Simulation summary

formula, symmetry, case, method, result
monoclinic Cd₃SbBr₂Cl, "Pm, No. 6", -, HSE, calculated band gap 1.39 eV
InAl3P3Sb, R3m, -, GGA-PBEsol, hole mass (harmonic mean over directions) 0.261 m_e; shear modulus (Hill average) 36.62 GPa; Young's modulus (Hill average) 93.66 GPa; elastic constant C11 125.7 GPa; elastic constant C12 45.34 GPa
orthorhombic ordered Si₀.₅Ge₀.₁₂₅Sn₀.₃₇₅, "Pmm2, No. 25", under an applied pressure of 2 GPa, DFT-LDA, volume 24.3 Å³/atom
tetragonal NiRuAl₂, "I-4m2, No. 119", -, HSEsol, volume 12.5 Å³/atom